First-principles data

Calculations on the (01-13) surface of Pb2Se3 (space group P-3m1) with r²SCAN+rVV10 yield a workfunction of 5.04 eV.

With r2SCAN, we obtain for the (001) surface of Zr4MoN4 (space group I4/m) a workfunction of 2.92 eV.

With r2SCAN, we obtain for the (100) facet of β-Sn a workfunction of 4.19 eV. Experiment gives it a work function of 4.4 eV ((100) face).

With r2SCAN, we obtain for the (111) facet of full-Heusler Pd2MnGe a workfunction of 4.84 eV.